Simulation summary

According to HSE, CaFeZrNbO7 [C2/c, monoclinic] has a sizes of the largest moments within atomic spheres (Fe) of 4.03 μB and a sizes of the largest moments within atomic spheres (O) of 0.15 μB.

According to r²SCAN, BiPd2O4 [P-1, triclinic] has a plasma frequency of 1.17 eV, a rms Fermi velocity of 1.57 ×10⁵ m/s, a resistivity times mean free path of 61.8 ×10⁻¹⁶ Ω m², a lowest plasma frequency of 0.48 eV, a highest plasma frequency of 1.65 eV and a resistivity times mean free path along best axis of 32.8 ×10⁻¹⁶ Ω m².

At the r²SCAN level, PdPt2Cu9 [P4/mmm, tetragonal] shows a states at Fermi level with spin-orbit coupling of 0.41 per eV per atom.

According to r²SCAN, DyNiSb2 [P4/nmm, tetragonal] has an electrons per atom (filled shells, Dy 5d) of 2.3, a band centre from the Fermi level (filled shells, Dy 5d) of -2.90 eV, an electrons per atom (filled shells, Ni 3d) of 9.0, a band centre from the Fermi level (filled shells, Ni 3d) of -1.84 eV, an electrons per atom (filled shells, Sb 5s) of 1.6 and a band centre from the Fermi level (filled shells, Sb 5s) of -9.77 eV.